Ge dangling bond (backed by three Si) with added H near the interface of SiO2 on relaxed Si0.75Ge0.25(001), at a depth of 0.6 Å in the Si0.75Ge0.25 from interface 2 by DFT-HSE06 (remark: one site in one model; a lower structure may be missing; this method missed its lab check) → binding energy of H relative to a free H atom (positive if bound), charge state 0 before and after binding 3.28 eV, energy cost of removing the bound H as a free atom with the Fermi energy at the valence band edge E_v of Si0.75Ge0.25 3.28 eV, hydrogen binding energy referenced to the isolated atom (Fermi energy at the center of the Si0.75Ge0.25 bandgap, positive if favorable) 3.10 eV, H removal energy referenced to the free atom at E_F = E_v + E_g of Si0.75Ge0.25 (positive if bound) 2.59 eV
O vacancy with added H near the interface of Al2O3 on GaN(0001), 0.8 Å deep in a-Al2O3 on Ga-face GaN (0001), interface 1 by HISS (remark: one site in one model; a lower structure may be missing; not checked against measurements) → hydrogen binding energy referenced to the isolated atom (Fermi energy at the center of the GaN bandgap, positive if favorable) 3.05 eV
an O vacancy with added H near the interface of amorphous HfO2 on amorphous In2O3, 0.6 Å into the amorphous In2O3 from interface 1 by HISS (remark: one site in one model; the passivant doesn't stay bonded at the defect; includes a wider rearrangement of the stack; not checked against measurements) → E_b(H) at E_F = E_C of a-In2O3 (vs. free H atom, E_b > 0 means bound) 4.22 eV
Si dangling bond (backed by two N and one O) with added H near the interface of SiO2 on Si3N4, 0.7 Å deep in a-Si3N4, measured from interface 2 by DFT-HSE06 (remark: one site in one model; a lower structure may be missing; not checked against measurements) → binding energy of H relative to a free H atom (positive if bound), charge state 0 before and after binding 4.02 eV, energy required to remove the H atom to a free atom, with the Fermi level at midgap of amorphous Si3N4 4.02 eV, E_b(H) at E_F = E_C of a-Si3N4 (vs. free H atom, E_b > 0 means bound) 1.95 eV
missing O atom with H added, near the boundary of amorphous Al2O3 on amorphous InGaZn4O7, 0.1 Å deep in a-Al2O3, measured from interface 1 by DFT-r2SCAN (remark: one site in one model; a nearby site is lower; a lower state of another sort isn't counted; a lower structure may be missing; the passivant doesn't stay bonded at the defect; includes a wider rearrangement of the stack; its depth differs with its charge; not checked against measurements) → binding energy of H relative to a free H atom (positive if bound), charge state +2 before and after binding 0.80 eV
missing O atom with H added, near the boundary of amorphous Al2O3 on amorphous InGaZnO4, 0.6 Å deep in a-Al2O3, measured from interface 1 by HISS (remark: one site in one model; a lower structure may be missing; the passivant doesn't stay bonded at the defect; its depth differs with its charge; not checked against measurements) → energy required to remove the H atom to a free atom, with the Fermi level at the VBM of amorphous InGaZnO4 5.93 eV, energy required to remove the H atom to a free atom, with the Fermi level at midgap of amorphous InGaZnO4 4.16 eV, E_b(H) at E_F = E_C of a-InGaZnO4 (vs. free H atom, E_b > 0 means bound) 2.38 eV
In dangling bond (backed by two P and one O) with added H near the interface of Al2O3 on In-terminated InP(001), depth 0.4 Å in InP from interface 1, upper cation-terminated InP(001)/Al2O3 interface by DFT-r2SCAN (remark: one site in one model; a lower structure may be missing; not checked against measurements) → binding energy of H relative to a free H atom (positive if bound), charge state 0 before and after binding 2.82 eV, H removal energy referenced to the free atom at E_F = E_v + E_g of InP (positive if bound) 2.82 eV
germanium dangling bond with three germanium neighbors after hydrogen addition, close to the interface of Al2O3 with Ge(001), 0.5 Å into the germanium from its lower (001) interface with Al2O3 (interface 2) by DFT-HSE06 (remark: one site in one model; a lower structure may be missing; not checked against measurements) → binding energy of H relative to a free H atom (positive if bound), charge state 0 before and after binding 2.98 eV, hydrogen binding energy referenced to the free atom for a Fermi level at the germanium valence band edge (positive when bound) 2.98 eV, binding energy referenced to a single H atom in vacuum (Fermi level midway between the Ge VBM and CBM, positive for exothermic binding) 2.72 eV, E_b vs. free H atom (E_F = E_C of Ge, positive if bound) 2.39 eV
defect complex of Ge_In and H near the interface of amorphous HfO2 on amorphous In3GaZn2O8, 3.3 Å deep in a-In3GaZn2O8, measured from interface 1 by DFT-HSE06 (remark: one site in one model; its depth differs with its charge; not checked against measurements) → energy required to remove the H atom to a free atom, with the Fermi level at the VBM of amorphous In3GaZn2O8 4.78 eV, energy required to remove the H atom to a free atom, with the Fermi level at midgap of amorphous In3GaZn2O8 3.64 eV, E_b(H) at E_F = E_C of a-In3GaZn2O8 (vs. free H atom, E_b > 0 means bound) 2.51 eV
missing O atom with H added, near the boundary of amorphous HfO2 on amorphous SiO2, 1.2 Å deep in a-HfO2, measured from interface 1 by DFT-HSE06 (remark: one site in one model; a nearby site is lower; a lower state of another sort isn't counted; a lower structure may be missing; the passivant doesn't stay bonded at the defect; includes a wider rearrangement of the stack; not checked against measurements) → energy required to remove the H atom to a free atom, with the Fermi level at the VBM of amorphous HfO2 5.80 eV, energy required to remove the H atom to a free atom, with the Fermi level at midgap of amorphous HfO2 3.02 eV
N on O's site with added H near the interface of amorphous SiO2 on amorphous InGaZnO4 (model 2), 1.8 Å deep in a-SiO2, measured from interface 1 by HISS (remark: one site in one model; includes a wider rearrangement of the stack; the passivant doesn't stay bonded at the defect; not checked against measurements) → binding energy of H relative to a free H atom (positive if bound), charge state +3 before and after binding 5.52 eV
missing O atom with H added, near the boundary of amorphous HfO2 on amorphous InGa3Zn2O8, 1.0 Å deep in a-HfO2, measured from interface 1 by HISS (remark: one site in one model; not checked against measurements) → binding energy of H relative to a free H atom (positive if bound), charge state +1 before and after binding 3.72 eV
Ga dangling bond (backed by three N) with added H near the interface of SiO2 on GaN(1-100), at a depth of 0.6 Å in the GaN from interface 1 by DFT-HSE06 (remark: one site in one model; a lower structure may be missing; the passivant doesn't stay bonded at the defect; the defect moves or rebonds away from this site; not checked against measurements) → binding energy of H relative to a free H atom (positive if bound), charge state +1 before and after binding 1.74 eV, energy cost of removing the bound H as a free atom with the Fermi energy at the valence band edge E_v of GaN 4.10 eV, hydrogen binding energy referenced to the isolated atom (Fermi energy at the center of the GaN bandgap, positive if favorable) 2.49 eV
Si vacancy with added H near the interface of SiO2 on the polar faces of 4H-SiC, 3.2 Å into the 4H-SiC from its (0001) silicon-face interface with SiO2 (interface 1) by HISS (remark: one site in one model; not checked against measurements) → binding energy of H relative to a free H atom (positive if bound), charge state -1 before and after binding 4.33 eV, binding energy of H relative to a free H atom (positive if bound), charge state -2 before and after binding 4.44 eV, binding energy of H relative to a free H atom (positive if bound), charge state -3 before and after binding 4.47 eV, energy gain on capture of a neutral H atom from vacuum (Fermi level at the 4H-SiC conduction-band minimum, positive if exothermic) 4.47 eV
regular Sn-Al bond with added H near the interface of amorphous Al2O3 on SnO(001), at a depth of 0.7 Å in the SnO from interface 1 by HISS (remark: one site in one model; the passivant doesn't stay bonded at the defect; the defect moves or rebonds away from this site; not checked against measurements) → energy cost of removing the bound H as a free atom with the Fermi energy at the valence band edge E_v of SnO 2.33 eV, hydrogen binding energy referenced to the isolated atom (Fermi energy at the center of the SnO bandgap, positive if favorable) 2.13 eV, H removal energy referenced to the free atom at E_F = E_v + E_g of SnO (positive if bound) 1.93 eV
Ge dangling-bond site (backing atoms Ge, Ge, O) with incorporated hydrogen in the vicinity of the interface of HfO2 with (001)-oriented Ge, 0.3 Å into the germanium from its lower (001) interface with HfO2 (interface 2) by DFT-HSE06 (remark: one site in one model; a lower structure may be missing; not checked against measurements) → binding energy of H relative to a free H atom (positive if bound), charge state 0 before and after binding 3.03 eV, hydrogen binding energy referenced to the free atom for a Fermi level at the germanium valence band edge (positive when bound) 3.03 eV, binding energy referenced to a single H atom in vacuum (Fermi level midway between the Ge VBM and CBM, positive for exothermic binding) 2.72 eV, E_b vs. free H atom (E_F = E_C of Ge, positive if bound) 2.39 eV